Calculated properties

O adatom on Ru(10-15) precovered with 8.9 CO per nm², simulation cell of 1.35 nm² in the surface plane by rev-vdW-DF2 (remark: the layer rearranges into a higher form than its reference, and a lower one may exist; the search may have missed a lower arrangement of the layer) => d_min(O–Ru), adsorbate O to surface Ru 1.90 Å